Calculated properties

| crystal | symmetry | method | calculated band gap [eV] |
|---|---|---|---|
| Ga<sub>2</sub>Al<sub>4</sub>N<sub>3</sub>As<sub>3</sub> | P3m1 | DFT-HSE06 | 0.0 |